Simulation summary

Crystal, Symmetry, System, Functional, Remark, Result
hexagonal CsMgCl3, P63/mmc, -, PBE, -, minimum optical phonon frequency ω_min at the Γ point (imaginary modes negative) 30.06 cm-1; ε_∞ (isotropic average) 2.624
Ti2CrSi6, C222, -, MACE-MPA-0 (machine-learned potential), -, formation energy from the elements -0.48 eV atom⁻¹
Ni6GaBi, #25, +3% biaxial strain in the (010) plane, PBE, doubtful, density of states within about 0.2 eV of the Fermi energy 0.884 states/eV per atom
LaCu3S3, #148, -, LDA, doubtful: it includes the strain energy of another functional's geometry, formation energy from the elements -1.00 eV atom⁻¹